Simulation summary

With M08-SO, we obtain for trigonal ordered WS0.75Se1.25 (#156) (+2.4% biaxial strain in the (0001) plane, other dimensions held) a calculated bandgap energy of 2.68 eV.
Calculations on orthorhombic Bi6Cd4O13 (#38) with HISS yield a calculated bandgap energy of 3.17 eV.